Task: estimate the r2SCAN+rVV10 result for HNEt2 adsorbed on Ir(111), with a quarter layer of O in fcc hollows (2×2) (associative (non-dissociative) adsorption at 0.98 nm⁻²) (remark: not checked against measurements).
Answer: adsorption energy, negative when adsorption is favourable -1.81 eV

Task: estimate the RPBE//rev-vdW-DF2 result for adsorbed Al(C2H5)I2 on θ-CuAl2(101) with mixed Al/Cu termination (remark: the same calculation in rev-vdW-DF2 missed its lab check; some starts fell apart, so it may be short-lived).
Answer: surface binding energy of the adsorbate, Eb (negative if bound) -0.77 eV and formation energy relative to Al(s), CH4(g), HI(g) and H2(g) -1.09 eV

Task: estimate the vdW-DF2 result for EtSH adsorbed on TiN(111), with a full layer of F in the places of the next N (associative (non-dissociative) adsorption at 1.08 nm⁻²) (remark: not checked against measurements; an idealized termination).
Answer: adsorption energy, negative when adsorption is favourable -0.30 eV

Q: What does RPBE-D3//r2SCAN+rVV10 give for CF2 on an AlN(10-10) slab terminated by one OH per top Al atom and one H per top N atom (associative (non-dissociative) adsorption at 1.08 nm⁻²) (remark: not checked against measurements; the surface is metastable, as it has a lower form; at best metastable, as a reacted form is lower in r2SCAN+rVV10)?
A: The adsorption energy, negative when adsorption is favourable is -0.18 eV.

Task: estimate the rev-vdW-DF2 result for ruthenocene (RuCp2) on the adsorbate-free Ru(10-10) surface (associative (non-dissociative) adsorption at 1.09 nm⁻²) (remark: the same calculation in r2SCAN+rVV10 missed its lab check; at best metastable, as a reacted form is lower in r2SCAN+rVV10).
Answer: adsorption energy, negative when adsorption is favourable -1.31 eV

Task: estimate the optB88-vdW//rev-vdW-DF2 result for CH3 adsorbed on Mo(110) precovered with 5.3 Cl per nm² (1.12 nm² cell) (remark: the same calculation in rev-vdW-DF2 missed its lab check on clean surfaces; the layer rearranges into a higher form than its reference, and a lower one may exist).
Answer: surface binding energy of the adsorbate, Eb (negative if bound) -1.99 eV and change in adsorption energy relative to the clean surface (positive = weaker binding) 0.58 eV

Task: estimate the RPBE-D3//r2SCAN+rVV10 result for HfCp(NMe2)3 adsorbed on amorphous HfO2 with 6.7 F per nm² (associative (non-dissociative) adsorption at 0.84 nm⁻²) (remark: not checked against measurements; one small patch, and a learned potential made the glass; the surface is metastable, as it has a lower form).
Answer: adsorption energy, negative when adsorption is favourable -1.73 eV

Q: What does RPBE-D3//r2SCAN+rVV10 give for SiMe3(NMe2) adsorbed on β-Si3N4(10-10) with 4.5 NH2 and 4.5 NH per nm² (associative (non-dissociative) adsorption at 0.76 nm⁻²) (remark: not checked against measurements)?
A: The adsorption energy, negative when adsorption is favourable is -0.76 eV.

Q: What does r2SCAN+rVV10 give for CH4(ads) on bare α-phase Al2O3(1-102) (associative (non-dissociative) adsorption at 0.82 nm⁻²)?
A: The adsorption energy, negative when adsorption is favourable is -0.31 eV.

Task: estimate the RPBE//rev-vdW-DF2 result for H2 on Al/Sc-terminated Al3Sc(111) with 6.0 preadsorbed I atoms/nm² (simulation cell of 1.16 nm² in the surface plane) (remark: the same calculation in rev-vdW-DF2 missed its lab check on clean surfaces).
Answer: surface binding energy of the adsorbate, Eb (negative if bound) 0.00 eV

Q: What does HSE06-D3//r2SCAN+rVV10 give for O3 on clean tetragonal SrTiO3(001) with an outermost TiO2 layer (associative (non-dissociative) adsorption at 0.83 nm⁻²) (remark: the program warned about an electronic state; the gap nearly closes, so it's sensitive to the cell and method; the real surface's reconstruction is left out)?
A: The adsorption energy, negative when adsorption is favourable is -0.42 eV.

Task: estimate the rev-vdW-DF2 result for CH3Cl on the Al/Ru-terminated (110) surface of RuAl (remark: this method missed its lab check).
Answer: surface binding energy of the adsorbate, Eb (negative if bound) -0.69 eV and formation energy referenced to gas-phase CH4, HCl and H2 0.16 eV

Task: estimate the rev-vdW-DF2 result for ring fragment cyclo[CH(CH2CH3)CH2CH2CH2CH2] adsorbed on the Al-terminated NiAl(100) facet (remark: this method missed its lab check).
Answer: surface binding energy of the adsorbate, Eb (negative if bound) -0.55 eV and formation energy relative to CH4(g) and H2(g) 4.08 eV

Task: estimate the RPBE//rev-vdW-DF2 result for CoCp2 adsorbed on Co/Si-terminated CoSi(100) precovered with 14.1 Si per nm² (simulation cell of 1.56 nm² in the surface plane) (remark: the same calculation in rev-vdW-DF2 missed its lab check on clean surfaces).
Answer: surface binding energy of the adsorbate, Eb (negative if bound) -0.39 eV and change in adsorption energy relative to the clean surface (positive = weaker binding) -0.12 eV

Q: What does rev-vdW-DF2 give for SiH4 on Si-terminated tetragonal MoSi2(112) with 4.8 preadsorbed Cl atoms per nm² (simulation cell of 1.24 nm² in the surface plane) (remark: this method missed its lab check on clean surfaces)?
A: The surface binding energy of the adsorbate, Eb (negative if bound) is -0.21 eV and the change in adsorption energy relative to the clean surface (positive = weaker binding) is 0.01 eV.

Task: estimate the r2SCAN+rVV10 result for RuCp2 adsorbed on Ge(100)-(2×1), with one SH and one H on each dimer, and every SH on the same side of the row (associative (non-dissociative) adsorption at 0.78 nm⁻²) (remark: not checked against measurements).
Answer: adsorption energy, negative when adsorption is favourable -0.72 eV